First-principles data

Q: What does SevenNet-0 (machine-learned potential) give for a neutral Al vacancy (site 1 of 2) in Al2TaNbO8 in Cm (36-atom host supercell, chemical potentials taken from the elemental phases)?
A: The formation energy is 12.05 eV.

Q: What does SevenNet-0 (machine-learned potential) give for Pd2Au3Ag in C2/m?
A: The bulk modulus is 131 GPa.

Task: estimate the rSCAN result for a (101)-oriented surface of LaCo2As2 in I4/mmm (slab thickness = 11.4 Å).
Answer: net magnetic moment 0.43 μB per atom

Q: What does PBEsol give for the (110) surface of PdPtS2 in Pmm2 (9.0 Å film)?
A: The mean distance to the nearest neighbour is 2.263 Å, the distance between the film's outermost nuclei is 7.374 Å and the shortest distance between two atoms is 2.221 Å.